Simulation summary

Task: estimate the GGA-PBEsol result for neutral Ru on the vanadium site in Sc4VRu5 in P4/mmm (pure-element reservoirs, 40-atom supercell).
Answer: formation energy 1.67 eV

Task: estimate the HSE result for a neutral O monovacancy (site 1 of 2) in MgIn2HfO6 in R3 (pure-element reservoirs, 40-atom supercell) (remark: doubtful: it includes the strain energy of another functional's geometry).
Answer: formation energy 4.48 eV